Computed values

Fe$_{3}$CoPtNi (space group P3m1) / LDA / unit-cell edge length a 3.973 angstrom / cell length c 4.960 angstrom / density 11.76 g/cm3 / ⟨d$_{NN}$⟩ 2.369 angstrom
CdI2-type MgBr2 (space group P-3m1), -1% biaxial strain in the (0001) plane / PBE+D3(BJ) / unit-cell edge length a 3.776 angstrom / cell length c 6.300 angstrom / density 3.930 g/cm3 / ⟨d$_{NN}$⟩ 2.660 angstrom / shortest bond length from Br to its first coordination sphere 2.660 angstrom / maximum distance from Br to its first-shell neighbors 2.660 angstrom; vs expt.: unstrained MgBr2 (hexagonal, P-3m1): a = 3.822, c = 6.269 Å; unstrained MgBr2 (trigonal, P-3m1): density = 3.72 g/cm³